DFT results

TiCo4Ge6, (100) film, about 9 Å thick (on the ordered crystal's own axes), with Pd for the outermost Co; HSE06; density of states within about 0.2 eV of the Fermi energy: 0.401 states/eV per atom